Formula & Case & Functional & Remark & Formation energy (charge +1) [eV] & Formation energy (charge 0) [eV] & Formation energy (charge -1) [eV] \\
\hline
H_i close to the Si(111)–SiO$_{2}$ boundary & 0.1 Å into the amorphous SiO2 from interface 2, bonded to 2 Si at charge +1, bonded to 1 Si at charge -1, Fermi level at the VBM of Si, against H2 molecules & r2SCAN meta-GGA & one site in one model; not checked against measurements & 0.74 & 1.40 & 2.02 \\